First-principles data

Ru-Cu compound RuCu2 (Immm), in the AgCu2 lattice by DFT-PBEsol => mean distance to the closest neighbouring atom 2.585 Å, average distance from the Ru site to its 12 nearest neighbors 2.667 Å
francium copper silver oxide Fr2CuAgO4 (Amm2), +3% axial strain along [100] at fixed cross-section by hybrid DFT (HSE06) => mean distance to the closest neighbouring atom 2.156 Å, shortest bond length from O to its first coordination sphere 1.837 Å, maximum first-shell bond length around oxygen 2.004 Å
NbAsP (C2/m), +2.4% shear, axes [001] and [010] by DFT (r2SCAN) => mean distance to the closest neighbouring atom 2.540 Å, shortest bond length from As to its first coordination sphere 2.400 Å, maximum first-shell bond length around arsenic 2.791 Å
zinc silicide Zn5Si (P-62m), in the Cu5Si lattice by DFT-PBEsol => mean distance to the closest neighbouring atom 2.523 Å, average distance from the Zn site to its 12 nearest neighbors 2.527 Å